First-principles data

Q: What does r2SCAN+rVV10 give for rhombohedral YOF (0001) on a 1L-HfSe2 substrate (remark: an idealized interface; this method failed its lab check)?
A: The inverse interface capacitance (electronic and ionic response) is 6.6 m²/F and the extra SiO₂-equivalent thickness with electronic and lattice screening is 2.3 Å.

Task: estimate the r2SCAN+rVV10 result for hexagonal BeO (11-20) on a hexagonal WC (10-10) substrate (remark: an idealized interface; this method failed its lab check).
Answer: inverse interface capacitance (electronic and ionic response) -1.0 m²/F and extra SiO₂-equivalent thickness with electronic and lattice screening -0.4 Å

Q: What does r2SCAN+rVV10 give for cubic MgAl2O4 (100) on an orthorhombic SrRuO3 (010) substrate (remark: an idealized interface; this method failed its lab check)?
A: The inverse interface capacitance (electronic and ionic response) is 2.0 m²/F and the extra SiO₂-equivalent thickness with electronic and lattice screening is 0.7 Å.

Task: estimate the r2SCAN+rVV10 result for trigonal Si3N4 (10-10) on a bcc Mo (110) substrate (remark: an idealized interface; this method failed its lab check).
Answer: inverse interface capacitance (electronic and ionic response) -0.6 m²/F and extra SiO₂-equivalent thickness with electronic and lattice screening -0.2 Å